Dy2(CO3)3 (I213) by r²SCAN (remark: 4f levels left out) => computed minimum direct energy gap 6.59 eV